Computed values

formula & symmetry & system & theory & third-order force as a percentage of the second-order force for classical thermal displacements & percentage contribution of four-phonon processes to the scattering of heat-carrying phonons & coherence contribution to lattice thermal conductivity in percent \\
\hline
Gd$_2$OS$_2$ & P2$_1$/c & temperature: 300 K & DFT-r2SCAN & 15 & 4 & 6 \\
ZnSiN2 & I-42d & at 300 K & DFT-r2SCAN & 13 & 4 & 0.00 \\
SmMoO$_4$F & P2$_1$/c & temperature: 600 K & DFT-r2SCAN & 20 & 34 & 40 \\
Ce$_2$N$_2$Se & P$\bar{3}$m1 & temperature: 300 K & DFT-r2SCAN & 12 & 5 & 1 \\
Sr3TaP3O & Pnma & at 300 K & r²SCAN+rVV10 & 16 & 4 & 4 \\
La$_2$WO$_6$ & P2$_1$2$_1$2$_1$ & temperature: 300 K & DFT-r2SCAN & 15 & 6 & 16 \\
NaCaSiO$_3$(OH) & P2$_1$ & temperature: 300 K & DFT-r2SCAN & 16 & 24 & 20 \\
BaAl$_4$Sb$_2$O$_{12}$ & I4/m & temperature: 600 K & DFT-r2SCAN & 16 & 7 & 19 \\
Cs$_2$VF$_4$ & I4/mmm & temperature: 300 K & r²SCAN+U & 25 & 9 & 7 \\
CuAsTe3 & Cmc21 & at 300 K & r²SCAN+rVV10 & 24 & 12 & 20 \\
TiRhAs & F$\bar{4}$3m & temperature: 300 K & DFT-r2SCAN & 14 & 4 & 1 \\
MnAs$_2$O$_6$ & P$\bar{3}$1m & temperature: 300 K & r²SCAN+U & 11 & 6 & 2 \\
KMnF$_4$ (potassium tetrafluoromanganate(III)) & P2$_1$/c & temperature: 300 K & r²SCAN+U & 20 & 18 & 38 \\
CuUO4 & P21/c & at 300 K & DFT-r2SCAN & 16 & 6 & 3 \\
β-YPS & - & temperature: 600 K & DFT-r2SCAN & 19 & 24 & 13 \\
CaSnWO6 & P-31c & at 600 K & DFT-r2SCAN & 21 & 9 & 19 \\